Computed values

a free-standing (110) film of 6 cation layers cut from rutile (P42/mnm) TiO2, 2×1 cell, bare, doped with 1 Ce for Ti per 38 Å² cell, dopants in the outermost cation layer
functional: r2SCAN+rVV10
remark: not checked against measurements
mean effective coordination number of Ce: 4.8
mean bond length of Ce: 2.163 Å
mean Bader charge of Ce: 2.35 e
mean change in the bond vectors far from the dopants: 0.01 Å